DFT results

When MgNiFeSnSe4 [P21/m] is calculated with r2SCAN+rVV10, the volume is 22.1 Å³ per atom.